First-principles data

HISS gives a (11-20)-oriented NaGaSi surface [P63/mmc] (8.2 Å thick film) an ionization potential of 4.36 eV.
HSE06+D3(BJ) predicts that a 2D sheet of Mo2VSe5Te [Cm] (2-layer stack) (remark: doubtful) has an ionization potential of 5.84 eV.
HSE gives the (10-10) surface of AcOH [R-3m] (6.0 Å film) an ionization potential of 4.37 eV.
GGA-PBEsol gives a neutral O vacancy (next to 1 Cr and 2 Pd) in a sheet of CrPd2O6 (27-atom cell) (remark: doubtful: the run may have ended in a false, metastable or unconverged electronic or spin state) an ionization potential of 6.87 eV.
HSE predicts that the (110) surface of Ba2AuP [Fm-3m] (11.0 Å film) has an ionization potential of 3.16 eV.
HISS predicts that the (010) surface of Ga2Al2NP3 [Cm] (5.5 Å film) has an ionization potential of 6.05 eV.
SCAN+rVV10 gives a (001)-oriented CoAsTe surface [P213] (14.8 Å thick film) an ionization potential of 5.08 eV.
SCAN+rVV10 gives a (100)-oriented IrAsTe surface [P21/c] (12.4 Å thick film) an ionization potential of 4.96 eV.
HISS gives a (010)-oriented Cd3Se2Te surface [Imm2] (6.6 Å thick film) an ionization potential of 6.01 eV.
GGA-PBEsol predicts that the (010) facet of potassium tetrafluoromanganate(III) [P21/c] (7.7 Å thick film) has an ionization potential of 5.23 eV.
BEEF-vdW predicts that a (11-20)-oriented CdHg3Se2Te2 surface [R3m] (11.2 Å thick film) has an ionization potential of 5.36 eV.
r²SCAN gives a (11-20)-oriented InGa3P3Sb surface [P3m1] (4.0 Å thick film) an ionization potential of 5.68 eV.
GGA-PBEsol predicts that a (11-20)-oriented KZn4P3 surface [R-3m] (4.0 Å thick film) has an ionization potential of 4.31 eV.
r2SCAN+rVV10 gives a (11-20)-oriented K4NaAt5 surface [R-3m] (7.5 Å thick film) an ionization potential of 5.19 eV.
HSE predicts that bromine at the selenium position in a sheet of Mo2S2SeTe (site fraction 1/6) (remark: doubtful) has an ionization potential of 4.39 eV.
r²SCAN predicts that a (11-20)-oriented CsCoF3 surface [P63/mmc] (6.2 Å thick film) has an ionization potential of 4.05 eV.